Q: What does PBEsol on HSE06 geometries give for an O vacancy with added 2 F (charge 0; 1.5 Å into the amorphous InGaZnO4 from the interface; nearest its centre are F at 1.0 Å, Zn at 1.5 Å and F at 1.7 Å) in a stack of SiO₂ on InGaZnO₄ (both amorphous, model 2) (remark: atoms' shifts narrowly missed their lab check; one small model of the interface; includes a wider rearrangement of the stack)?
A: The defect-induced initial-state ΔEB(Zn 2p) for one atom at a distance of 1.5 Å from the defect center is 0.17 eV, the defect-induced initial-state ΔEB(In 3d) for one atom at a distance of 2.3 Å from the defect center is 0.56 eV, the defect-induced initial-state ΔEB(O 1s) for one atom at a distance of 2.4 Å from the defect center is 0.34 eV, the defect-induced initial-state ΔEB(O 1s) for one atom at a distance of 2.6 Å from the defect center is 0.40 eV, the defect-induced initial-state ΔEB(Zn 2p) for one atom at a distance of 2.9 Å from the defect center is 0.27 eV and the defect-induced initial-state ΔEB(Ga 2p) for one atom at a distance of 2.9 Å from the defect center is -0.05 eV.

Q: What does PBEsol on HSE06 geometries give for an O vacancy (charge 0; 1.6 Å into the amorphous In3GaZn2O8 from the interface; nearest its centre are Zn at 1.9 Å, In at 2.2 Å and In at 2.2 Å) in a stack of a-HfO₂/a-In₃GaZn₂O₈ stack (remark: atoms' shifts narrowly missed their lab check; one small model of the interface)?
A: The defect-induced initial-state ΔEB(Zn 2p) for one atom at a distance of 1.9 Å from the defect center is 0.70 eV, the defect-induced chemical shift of the indium 3d binding energy (initial state, one atom, lower-valued of 2 environments at 2.2 Å from the defect centre) is 0.29 eV, the change in In 3d binding energy on introducing the defect (initial-state model, single atom, higher in value of 2 kinds of site 2.2 Å from the defect centre) is 0.44 eV, the defect-induced initial-state ΔEB(Hf 4f) for one atom at a distance of 2.4 Å from the defect center is 0.13 eV, the defect-induced initial-state ΔEB(O 1s) for one atom at a distance of 2.4 Å from the defect center is 0.58 eV and the defect-induced chemical shift of the oxygen 1s binding energy (initial state, one atom, lower-valued of 2 environments at 2.6 Å from the defect centre) is 0.34 eV.

Q: What does PBEsol on HSE06 geometries give for an O vacancy with added Cl (charge +1; 0.8 Å into the amorphous InGa3Zn2O8 from the interface; nearest its centre are Cl at 0.0 Å, Zn at 2.4 Å and Al at 2.5 Å) in a stack of a-Al₂O₃/a-InGa₃Zn₂O₈ stack (remark: atoms' shifts narrowly missed their lab check; one small model of the interface)?
A: The defect-induced initial-state ΔEB(Zn 2p) for one atom at a distance of 2.4 Å from the defect center is 0.77 eV, the defect-induced initial-state ΔEB(Al 2p) for one atom at a distance of 2.5 Å from the defect center is 0.65 eV, the defect-induced initial-state ΔEB(Ga 2p) for one atom at a distance of 2.5 Å from the defect center is 0.80 eV, the defect-induced initial-state ΔEB(O 1s) for one atom at a distance of 2.8 Å from the defect center is 0.57 eV, the defect-induced chemical shift of the oxygen 1s binding energy (initial state, one atom, lower-valued of 2 environments at 2.9 Å from the defect centre) is 0.22 eV and the change in O 1s binding energy on introducing the defect (initial-state model, single atom, higher in value of 2 kinds of site 2.9 Å from the defect centre) is 0.44 eV.

Q: What does PBEsol on HSE06 geometries give for an O vacancy with added 2 H (charge +4; 1.2 Å into the amorphous InGaZn4O7 from the interface; nearest its centre are O at 1.4 Å, H at 1.7 Å and Zn at 2.0 Å) in a stack of a-HfO₂/a-InGaZn₄O₇ stack (remark: atoms' shifts narrowly missed their lab check; one small model of the interface; includes a wider rearrangement of the stack; the passivant doesn't stay bonded at the defect)?
A: The defect-induced initial-state ΔEB(Zn 2p) for one atom at a distance of 4.7 Å from the defect center is 0.65 eV.

Q: What does PBEsol on HSE06 geometries give for an O vacancy with added 2 H (charge +4; 2.0 Å into the amorphous In3GaZn2O8 from the interface; nearest its centre are H at 1.1 Å, O at 1.1 Å and H at 1.3 Å) in a stack of a-Al₂O₃/a-In₃GaZn₂O₈ stack (remark: atoms' shifts narrowly missed their lab check; one small model of the interface; includes a wider rearrangement of the stack; the passivant doesn't stay bonded at the defect)?
A: The defect-induced initial-state ΔEB(Zn 2p) for one atom at a distance of 4.7 Å from the defect center is 0.98 eV.